At the DFT (r2SCAN) level, A15 Ti₃Ir (space group No. 223) (no spin) shows a ΔE_f of -0.61 eV/atom. According to DFT (r2SCAN), LaRe₃CoB₄ (space group No. 2) has a ΔE_f of -0.36 eV/atom.